Calculated properties

According to PBEsol+D3, Ca3PbF8 (space group Pm-3m) has a mean electron mass of 1.08 electron masses.